{"compound": "tetragonal TlHgF2", "space_group": "P4/nmm, #129", "method": "r2SCAN+rVV10", "incompressibility [GPa]": 31}
{"compound": "tetragonal Na3Ru4P4", "space_group": "I4/mmm, #139", "method": "DFT-r2SCAN", "incompressibility [GPa]": 94}
{"compound": "cubic MnRu2P", "space_group": "Fm-3m, #225", "method": "DFT-r2SCAN", "incompressibility [GPa]": 250}
{"compound": "Rb2O2", "space_group": "P-62m", "method": "DFT-r2SCAN", "incompressibility [GPa]": 32}